* initially clean Si(100)-p(2×2) (asymmetric dimers) with 6.8 H/nm² added, recoil ejection of H from the surface, outermost H atom with 1 H-Si bond to the surface, 3.707 eV recoil along the outward surface normal, 1.18 nm² cell, 0 K, single trajectory: r²SCAN molecular dynamics rise of the H (at 2.13 fs) 0.53 Å, rise of the H (at 4.92 fs) 1.05 Å, rise of the H (at 9.08 fs) 1.56 Å, rise of the H (at 15 fs) 2.06 Å